Simulation summary

With B3LYP-D4/C-PCM, we obtain for the 2nd TS of Hf-O scission in HfO2 wet etching (etchant H3PO4, water solvent, cluster model HfF3-OHf(OH)3) (3 further explicit waters, etchant at 1 mol/L, a path on which the metal first binds the new group; at this point: H transfer) an interatomic distance r(Hf-O) for the bond to the departing group of 2.118 Å and a magnitude of the imaginary vibrational frequency of 959 cm-1.
Calculations on a vacancy of O next to a vacancy of O in alpha-quartz SiO2 (P3221) (net spin 0 μB at charge 0 and 1 μB at charge -1, in a metastable form at charge 0) with r2SCAN + one-dimensional multiphonon theory with HSE06 coupling (remark: such values missed their lab check badly, and real capture can be far faster) yield a direct multiphonon electron capture cross-section at 300 K, charge state 0 of 1.9e-15 cm².
Calculations on the 24 Ga atoms in non-crystalline In–Ga–Zn oxide with [In]:[Ga]:[Zn] = 3:2:1 (defect-free, quenched sample 8) with r2SCAN (remark: not checked against measurements; a learned potential made the glass) yield a std dev of initial-state ΔBE(Ga 1s) over atomic sites of 0.23 eV, a minimum initial-state Ga 1s binding energy shift relative to the mean of -0.39 eV and a maximum initial-state Ga 1s binding-energy shift relative to the mean over these atoms of 0.46 eV.
Calculations on the reaction Rh(MeCp)(chd)* + O* → Rh(cyclo[CH2CHCHCHCHCH])(MeCp)* + OH* on Rh(100) (chd: 1,3-cyclohexadiene) with r2SCAN+rVV10//rev-vdW-DF2 (remark: the same calculation in rev-vdW-DF2 missed its lab check; an adsorbed state has a lower form, perhaps behind a barrier; a lower minimum lies just before the saddle; the top lies below the separated reactants or products) yield an activation energy relative to the separately adsorbed reactants of -0.74 eV.
With HSE06, we obtain for an In dopant on a Hf site complexed with a Lu dopant on a Hf site in baddeleyite-type hafnia (charge -1, spin 1/2, about C1 symmetry) (remark: this charge is never the stable one) a sum of Hf atomic spin populations of -0.02 electrons, a sum of In atomic spin populations of 0.00 electrons, a sum of Lu atomic spin populations of 0.00 electrons and a sum of O atomic spin populations of 1.02 electrons.
Calculations on the nearest metal to an H on metal at an O vacancy holding one H (charge +1) in amorphous In-Zn-O with In:Zn = 1:5 with HSE06 on r2SCAN geometries (remark: such values missed their lab check; a learned potential made the glass; some sites include a lasting rearrangement of the glass) yield a mean absolute ⁶⁷Zn quadrupolar coupling constant C_Q over 18 sites where that atom is Zn of 16.6 MHz, a 18-site minimum of the magnitude of C_Q = eQV_zz/h for Zn-67 where the atom in question is Zn of 7.6 MHz, a largest absolute ⁶⁷Zn quadrupole coupling constant C_Q among 18 sites occupied by Zn of 27.1 MHz and a site-to-site variation in the absolute ⁶⁷Zn quadrupole coupling constant C_Q (1σ, 18 zinc sites) of 5.2 MHz.
With r2SCAN with half a core hole, we obtain for an O atom (of a hydroxyl; neighbours Ga at 1.93 Å (which has 4 O), In at 2.21 Å (5 O); H at 0.974 Å; 0.97 Å from the defect) at interstitial H (charge +1; as a hydroxyl; nearest metals Ga at 2.4 Å, Ga at 2.6 Å, In at 2.6 Å, Zn at 2.8 Å and In at 3.3 Å) in non-crystalline In–Ga–Zn oxide with [In]:[Ga]:[Zn] = 1:4:1 (1 eV broadening, energy scale calibrated to ZnO's measured peak) (remark: not checked against measurements; a learned potential made the glass; includes a lasting rearrangement of the glass) an O K-edge absorption cross section at the 1st of 3 peaks of 0.87 Mb, a σ_peak (O K-edge, 2nd of 3 peaks) of 1.28 Mb and an O K-edge XAS peak height (absolute cross section, 3rd of 3 peaks) of 0.57 Mb.
Calculations on an O atom (bonded to 2 Ga and 2 Zn at 1.83 to 2.25 Å) in amorphous Ga-Zn-O with Ga:Zn = 2:1 (defect-free, quenched sample 7) with r2SCAN with semicore states (remark: such values missed their lab check; a learned potential made the glass) yield a ¹⁷O quadrupole coupling C_Q (eQV_zz/h) of 3.60 MHz.